DFT results

GaInZnO4 (R3m), lithium incorporated on the gallium sublattice (LiGa); DD-RSH-CAM (remark: the host's gap may be too wide); (1+/0) thermodynamic transition level above the valence band edge 1.54 eV; (1+/0) thermodynamic transition level below the conduction band edge 2.92 eV; (0/1−) thermodynamic transition level above the valence band edge 2.05 eV; (0/1−) thermodynamic transition level below the conduction band edge 2.42 eV; (1−/2−) thermodynamic transition level above the valence band edge 2.98 eV; (1−/2−) thermodynamic transition level below the conduction band edge 1.49 eV
W adatom on free-standing monolayer 2H-WTe2; dielectric-dependent range-separated hybrid r²SCAN (remark: the same atoms are lower as another defect; such values missed their lab check); (1+/0) thermodynamic transition level above the valence band edge 0.48 eV; (1+/0) thermodynamic transition level below the conduction band edge 1.42 eV; position of the +1/0 defect transition level relative to E_vac -4.72 eV
bixbyite Sc2O3, hydrogen incorporated on the oxygen sublattice (HO); DD-RSH-CAM (remark: the host's gap may be too wide; this method missed its lab check); (1+/0) thermodynamic transition level above the valence band edge 6.10 eV; (1+/0) thermodynamic transition level below the conduction band edge 1.18 eV; (0/1−) thermodynamic transition level above the valence band edge 6.41 eV; (0/1−) thermodynamic transition level below the conduction band edge 0.87 eV
β-Si3N4 (P63/m), Hg on Si's site, net spin 2 μB at charge 0 and 1 μB at charge -1; r2SCAN (remark: this method missed its lab check); (0/1−) thermodynamic transition level above the valence band edge 0.43 eV; (0/1−) thermodynamic transition level below the conduction band edge 4.56 eV